Computed values

Within RPBE-D3//r2SCAN+rVV10, tBuOH adsorbed on amorphous SiO2 with 4.1 OH per nm² (molecular adsorbate, areal density 0.69 nm⁻²) (remark: the same calculation in r2SCAN+rVV10 missed its lab check; one small patch, and a learned potential made the glass; the surface is metastable, as it has a lower form) is found to have an adsorption energy, defined as E(adsorbate/surface) − E(surface) − E(free adsorbate) of -1.12 eV.
Within rev-vdW-DF2, Ru(cymene)(chd) adsorbed on Ru(10-11) (chd: 1,3-cyclohexadiene, cymene: p-cymene) (remark: this method missed its lab check) is found to have an energy of adsorption (negative = exothermic) of -1.99 eV and an E_f [reference phases: Ru(s), CH4(g), H2(g)] of 13.89 eV.
Within r2SCAN+rVV10, HfI4 adsorption on Si(100)-2×1 with a single H on each atom of every dimer (molecular adsorbate, areal density 0.85 nm⁻²) (remark: not checked against measurements) is found to have an adsorption energy, defined as E(adsorbate/surface) − E(surface) − E(free adsorbate) of -0.46 eV.
Within RPBE-D3//r2SCAN+rVV10, Hf(NMe2)4 adsorbed on hydroxylated monoclinic HfO2(-111), with 2.3 terminal OH, 2.3 bridging OH and 2.3 H2O per nm² (molecular adsorbate, areal density 0.76 nm⁻²) (remark: not checked against measurements; at best metastable, as a reacted form is lower in r2SCAN+rVV10; a bond of the surface opens) is found to have an adsorption energy, defined as E(adsorbate/surface) − E(surface) − E(free adsorbate) of -1.37 eV.
H2S on β-Si3N4(0001) with 6.0 Si-H and 6.0 NH per nm² (molecular adsorbate, areal density 0.67 nm⁻²) was studied in ωB97M-V//r2SCAN+rVV10 (remark: not checked against measurements), where its adsorption energy, defined as E(adsorbate/surface) − E(surface) − E(free adsorbate) equals -0.29 eV.
Within rev-vdW-DF2, MeCHO adsorbed on bare Mo(110) (coverage 0.89 per nm², intact) (remark: the same calculation in r2SCAN+rVV10 missed its lab check) is found to have an adsorption energy, defined as E(adsorbate/surface) − E(surface) − E(free adsorbate) of -2.14 eV.
Within RPBE//rev-vdW-DF2, Ir(111) with adsorbed cyclo-CH(CH2CH3)CH2CH2CH2CH2 (remark: the same calculation in rev-vdW-DF2 missed its lab check) is found to have an energy of adsorption (negative = exothermic) of 0.50 eV and a reaction energy of formation from gaseous CH4 and gaseous H2 of 6.17 eV.
Within ωB97M-V//r2SCAN+rVV10, WF6 on the bare Y2O3(111) surface, bixbyite structure (molecular adsorbate, areal density 0.52 nm⁻²) (remark: not checked against measurements) is found to have an adsorption energy, defined as E(adsorbate/surface) − E(surface) − E(free adsorbate) of -3.26 eV.
H2 adsorbed on hydroxylated α-Al2O3(0001), with 15.3 bridging OH per nm² (coverage 0.73 per nm², intact) was studied in r2SCAN+rVV10 (remark: not checked against measurements), where its adsorption energy, defined as E(adsorbate/surface) − E(surface) − E(free adsorbate) equals -0.09 eV.
Within rev-vdW-DF2, atomic H adsorbed on bare TiN(111), ending in Ti (coverage 1.08 per nm²) (remark: the same calculation in r2SCAN+rVV10 missed its lab check) is found to have an adsorption energy, defined as E(adsorbate/surface) − E(surface) − E(free adsorbate) of -3.76 eV and an adsorption energy with respect to 1/2 H2(g) of -1.33 eV.
CO adsorbed on a bare NiSi(010) slab, Pnma convention with the shortest lattice constant along b (molecular adsorbate, areal density 0.89 nm⁻²) was studied in r2SCAN+rVV10 (remark: not checked against measurements; the thin slab distorts; the surface is metastable, as it has a lower form), where its adsorption energy, defined as E(adsorbate/surface) − E(surface) − E(free adsorbate) equals -1.46 eV.
Within r2SCAN+rVV10, H2O on OH/H-terminated Ge(100)-(2×1), one of each per dimer, with the OH groups all on one side of the dimer row (molecular adsorbate, areal density 0.78 nm⁻²) (remark: not checked against measurements) is found to have an adsorption energy, defined as E(adsorbate/surface) − E(surface) − E(free adsorbate) of -0.71 eV.
Within r2SCAN+rVV10, Pt(MeCp)Me3 adsorbed on hydroxylated anatase TiO2(001), with 4.7 terminal OH per nm² (molecular adsorbate, areal density 0.78 nm⁻²) (remark: not checked against measurements; the real surface's reconstruction is left out) is found to have an adsorption energy, defined as E(adsorbate/surface) − E(surface) − E(free adsorbate) of -0.77 eV.
Within HSE06-D3//r2SCAN+rVV10, AlMe3 adsorbed on a free monolayer of MoS2 (molecular adsorbate, areal density 0.72 nm⁻²) (remark: not checked against measurements; counts from the monomer, though the vapour can be largely dimers) is found to have an adsorption energy, defined as E(adsorbate/surface) − E(surface) − E(free adsorbate) of -0.78 eV.